Calculated properties

Within LAK ΔSCF on r2SCAN geometries, a Zr atom (bonded to 6 O at 2.08 to 2.40 Å and 1 F at 2.15 Å; bonded to the added F; 2.8 Å into the orthorhombic Hf0.5Zr0.5O2 from the electrode's outer plane that the polarization points towards) at F on O's site (1.1 Å outside the electrode's outer plane that the polarization points towards) in a stack of TiN(111)–Hf₀.₅Zr₀.₅O₂–TiN(111) sandwich structure with Hf₀.₅Zr₀.₅O₂ in the orthorhombic phase (remark: atoms' shifts narrowly missed their lab check; one small model of the interface; includes a wider rearrangement of the stack; atoms move off their sites; the stack's own moments are left out; a final state screened by an electron from the metal, up to 1 eV under the poorly screened one; the oxide's binding energies are probably too high) is found to have a Zr 3d core-level shift relative to the free ZrF₄ molecule (solid BE from EF, molecular BE from E_vac) of -9.25 eV. Within LAK ΔSCF on r2SCAN geometries, a Zr atom (bonded to 6 O at 2.03 to 2.24 Å; 3.5 Å from the defect's centre; 3.2 Å into the orthorhombic Hf0.5Zr0.5O2 from the electrode's outer plane that the polarization points towards) at N on O's site (in the electrode's outer plane that the polarization points towards) in a stack of W(001)/orthorhombic Hf₀.₅Zr₀.₅O₂/W(001) stack with 6.0 extra O atoms per nm² (remark: atoms' shifts narrowly missed their lab check; one small model of the interface; the stack has a lower, rebuilt form; includes a wider rearrangement of the stack; atoms move off their sites; a final state screened by an electron from the metal, up to 1 eV under the poorly screened one; the oxide's binding energies are probably too high) is found to have a Zr 3d core-level shift relative to the free ZrF₄ molecule (solid BE from EF, molecular BE from E_vac) of -9.21 eV.